## free pair of neutral hydrogen and zinc atoms, lowest electronic state found, relative to the separate atoms
scalar-relativistic MP2 results
remark: not checked against measurements
E_int at R = 0.25 Å: 407.7 eV
E_int at R = 0.3 Å: 262.4 eV
E_int at R = 0.35 Å: 175.4 eV
E_int at R = 0.4 Å: 121.5 eV
E_int at R = 0.45 Å: 86.95 eV
E_int at R = 0.5 Å: 63.89 eV

## free pair of neutral magnesium and indium atoms, lowest electronic state found, relative to the separate atoms
scalar-relativistic Hartree-Fock results
remark: not checked against measurements
E_int at R = 0.5 Å: 1130.6 eV
E_int at R = 0.6 Å: 648.8 eV
E_int at R = 0.7 Å: 400.3 eV
E_int at R = 0.8 Å: 260.1 eV
E_int at R = 0.9 Å: 166.9 eV
E_int at R = 1 Å: 105.4 eV

## free pair of neutral hydrogen and molybdenum atoms, lowest electronic state found, relative to the separate atoms
scalar-relativistic CCSD(T) results
remark: not checked against measurements
E_int at R = 1.3 Å: -0.590 eV
E_int at R = 1.4 Å: -1.538 eV

## free pair of neutral argon and niobium atoms, lowest electronic state found, relative to the separate atoms
scalar-relativistic ωB97M-V results
remark: not checked against measurements
E_int at R = 1.2 Å: 58.03 eV
E_int at R = 1.3 Å: 39.42 eV
E_int at R = 1.4 Å: 27.03 eV
E_int at R = 1.5 Å: 18.57 eV
E_int at R = 1.6 Å: 12.73 eV
E_int at R = 1.8 Å: 5.876 eV

## free pair of neutral gold and lead atoms, lowest electronic state found, relative to the separate atoms
scalar-relativistic LDA results
remark: not checked against measurements
E_int at R = 1 Å: 396.9 eV
E_int at R = 1.1 Å: 254.0 eV

## an isolated pair of neutral Ba and Re atoms, lowest electronic state found, relative to the separate atoms
scalar-relativistic Hartree-Fock results
remark: not checked against measurements; lacks spin-orbit coupling, which matters here
E_int at R = 1.2 Å: 141.1 eV
E_int at R = 1.3 Å: 93.34 eV
E_int at R = 1.4 Å: 61.76 eV
E_int at R = 1.5 Å: 41.01 eV
E_int at R = 1.6 Å: 27.50 eV
E_int at R = 1.8 Å: 12.70 eV

## free pair of neutral lithium and bromine atoms, lowest electronic state found, relative to the separate atoms
scalar-relativistic r2SCAN results
remark: not checked against measurements
E_int at R = 1.4 Å: 2.609 eV
E_int at R = 1.5 Å: 0.115 eV
E_int at R = 1.6 Å: -1.604 eV
E_int at R = 1.8 Å: -3.513 eV

## free pair of neutral argon and ruthenium atoms, lowest electronic state found, relative to the separate atoms
scalar-relativistic Hartree-Fock results
remark: not checked against measurements
E_int at R = 0.6 Å: 827.9 eV
E_int at R = 0.7 Å: 505.0 eV
E_int at R = 0.8 Å: 308.5 eV
E_int at R = 0.9 Å: 188.3 eV
E_int at R = 1 Å: 119.2 eV
E_int at R = 1.1 Å: 78.51 eV

## an isolated pair of neutral Fe and Ru atoms, lowest electronic state found, relative to the separate atoms
scalar-relativistic LDA results
remark: not checked against measurements
E_int at R = 2 Å: -4.681 eV

## an isolated pair of neutral Cr and Co atoms, lowest electronic state found, relative to the separate atoms
scalar-relativistic CCSD(T) results
remark: not checked against measurements
E_int at R = 1.2 Å: 17.87 eV
E_int at R = 1.3 Å: 9.969 eV
E_int at R = 1.4 Å: 5.571 eV

## free pair of neutral beryllium and niobium atoms, lowest electronic state found, relative to the separate atoms
scalar-relativistic r2SCAN results
remark: not checked against measurements
E_int at R = 0.8 Å: 85.14 eV
E_int at R = 0.9 Å: 52.87 eV
E_int at R = 1 Å: 32.77 eV
E_int at R = 1.1 Å: 20.50 eV
E_int at R = 1.2 Å: 13.16 eV
E_int at R = 1.3 Å: 8.811 eV

## free pair of neutral boron and niobium atoms, lowest electronic state found, relative to the separate atoms
scalar-relativistic ωB97M-V results
remark: not checked against measurements
E_int at R = 0.125 Å: 9543.7 eV
E_int at R = 0.15 Å: 6891.2 eV
E_int at R = 0.2 Å: 4022.5 eV
E_int at R = 0.25 Å: 2612.6 eV
E_int at R = 0.3 Å: 1767.4 eV
E_int at R = 0.35 Å: 1215.9 eV